{"compound": "ZrTa2Ru", "space_group": "P4mm", "method": "HSE", "ΔE_f [eV/atom]": -0.4}
{"compound": "Tl2HSBr", "space_group": "No. 99", "method": "PET-OMat-S (machine-learned potential)", "lowest ω_opt(Γ) (< 0 if imaginary) [cm^-1]": -119.8}
{"compound": "Fe-Ir-Rh compound FeIr2Rh", "space_group": "No. 119", "system": "at 2 gigapascals", "method": "LDA (VWN)", "electronic density of states near the Fermi level (within about 0.2 eV) [states/eV per atom]": 1.158, "mean Fermi velocity ⟨v_F⟩ [10⁵ m/s]": 3.478, "spin polarisation near the Fermi level [%]": 0.78, "maximum site-projected spin moment [μ_B]": 2.411}
{"compound": "ZrGa2Ge", "space_group": "P4/mmm", "method": "GGA-PBEsol", "basal-plane resistivity scaling figure of merit (ρ_0λ) [10⁻¹⁶ Ω m²]": 8.290, "Poisson's ratio (Hill)": 0.348, "aggregate compressional wave velocity V_P [km s⁻¹]": 4.551, "polycrystalline transverse sound velocity [km s⁻¹]": 2.198, "Debye temperature from elastic wave velocities [K]": 285.4}
{"compound": "rubidium calcium zinc fluoride Rb2CaZnF6", "space_group": "No. 225", "method": "GGA-PBEsol", "remark": "without LO-TO splitting", "maximum zone-center phonon frequency (no LO-TO splitting) [cm^-1]": 491}
{"compound": "Zr-Ti-Ag compound ZrTiAg", "space_group": "No. 107", "method": "PET-OMat-S (machine-learned potential)", "cell volume per atom [A^3/atom]": 19}
{"compound": "ordered Ta0.6Nb0.4", "space_group": "No. 139", "method": "r²SCAN", "electronic density of states near the Fermi level (within about 0.2 eV) [states/eV per atom]": 1.425, "intraband plasma frequency ω_p (isotropic average) [eV]": 8.508, "unscreened plasma energy in the basal plane [eV]": 8.751, "bare c-axis plasma frequency ω_p,c [eV]": 7.999, "direction-averaged resistivity scaling figure of merit (ρ_0λ) [10⁻¹⁶ Ω m²]": 4.373, "basal-plane resistivity scaling figure of merit (ρ_0λ) [10⁻¹⁶ Ω m²]": 4.126}
{"compound": "tungsten nitride WN2", "space_group": "No. 187", "system": "+1.2% (10-10) biaxial strain", "method": "r²SCAN", "remark": "without LO-TO splitting", "maximum zone-center phonon frequency (no LO-TO splitting) [cm^-1]": 1022}